Simulation summary

When hexagonal La3Hg [P63/mmc] is calculated with PBEsol, the density is 8.63 g/cm³, the energy above competing phases is 47 meV/atom and the states at Fermi level is 1.29 per eV per atom. When orthorhombic Sr3Pt2Ga [Pnma] is calculated with r²SCAN, the density is 7.02 g/cm³, the energy above competing phases is 20 meV/atom, the cohesive energy is 4.07 eV/atom and the states at Fermi level is 0.54 per eV per atom. When tetragonal Ca2MnO4 [I41/acd] is calculated with r²SCAN, the density is 4.12 g/cm³, the energy above competing phases is -14 meV/atom and the cohesive energy is 5.50 eV/atom. Experiment gives Ca2MnO4 (K2NiF4 type, I4/mmm) a density of 4.067 g/cm³ (powder, 298 K, from measured lattice constants, X-ray density). When cubic BiMg2O4 [Fd-3m] is calculated with r²SCAN, the density is 6.19 g/cm³, the energy above competing phases is 59 meV/atom, the cohesive energy is 4.55 eV/atom and the states at Fermi level is 0.05 per eV per atom.